Computed values

IrI⁺ + O + 2e⁻ channel in electron ionization of gaseous IrOI | CCSD(T)//ωB97X-D3(BJ) (remark: not checked against measurements; some of this molecule's thresholds have a large triples correction; a ground state's spin is unsure) | thermochemical threshold energy at 0 K: 13.53 eV
the gas-phase dissociation RuCpMe(CO)2 → RuMe(CO)2 + Cp | PBE0-D3(BJ)//ωB97X-D3(BJ) (remark: not checked against measurements) | bond dissociation energy at 0 K: 4.10 eV
a-InGaZnO₄ cooled at a rate of 3 × 10¹² K/s, Ga atom (neighbours O at 1.74, 1.76 and 1.78 Å; nearest metal Ga at 3.07 Å; 2.49 Å from the defect) at an O vacancy (charge +2; the missing O was bonded to 1 In, 1 Ga and 1 Zn; nearest metals Zn at 2.2 Å, Ga at 2.5 Å, In at 2.7 Å, Ga at 3.2 Å and In at 3.4 Å) | HSE06 on r²SCAN geometries (remark: such values missed their lab check; a learned potential made the glass) | quadrupole coupling C_Q of ⁷¹Ga: 68.4 MHz | field-gradient asymmetry η: 0.22
solid Al(C14H26N3)(Et)2 (C14H26N3 has SMILES CC(C)(C)NCc1ccc(CNC(C)(C)C)[n-]1), molecular crystal, space group P21/c, 4 formula units per primitive cell | rev-vdW-DF2 (remark: this method missed its lab check on differences between like compounds; the molecule's bonding changes as it leaves the crystal; this functional's sublimation energies depend on the pseudopotentials) | static sublimation energy (no vibrations): 150.0 kJ/mol | sublimation enthalpy at 298 K (estimated as the static energy minus 2RT): 145.1 kJ/mol | energy to separate the crystal into unrelaxed molecules: 163.0 kJ/mol | energy change of a free molecule on relaxing from its shape in the crystal: -13.0 kJ/mol
clean β-Si₃N₄(101̄0) surface, surface N atom (bonded to 2 Si; level with the surface's top heavy atom; one of 6 alike) | r²SCAN+rVV10 | shortest bond length N-Si: 1.61 Å | longest bond length N-Si: 1.62 Å
bare C54-TiSi2(001), reaction MoO2Br2 → MoOBr2* + O*, 1.57 nm² cell | r²SCAN+rVV10 (remark: this method missed its lab check on barriers; a higher saddle may lie on the way; includes a rearrangement of the surface; other bonds change too; the slab has a lower form) | activation barrier (from the adsorbed state): 0.25 eV
cubic aluminum (Al) (Fm3̄m, #225), large single-layer 2D island on the (111) terrace, unreconstructed, Wulff shape at 0 K from the A step (close-packed, with a square microfacet), the B step (close-packed, with a triangular microfacet) and the open step along [11-2] | LDA on rescaled PBEsol geometries (remark: the same calculation in r2SCAN+rVV10 missed its lab check; not converged with the slab's thickness or the k-mesh) | ratio of the island's greatest width to its least: 1.06 | share of the island's perimeter (taken by the A step): 34 % | share of the island's perimeter (taken by the B step): 29 % | share of the island's perimeter (taken by the open step along [11-2]): 37 %
isolated Ru atom dissolved interstitially in a-C:H (H atomic fraction 36%), charge 0, mean over cells' lowest sites | HSE06 on r²SCAN geometries (remark: not checked against measurements; the glass is a bond-switching model; the glass settled further in some cells) | solution energy (against a free Ru atom): -2.95 eV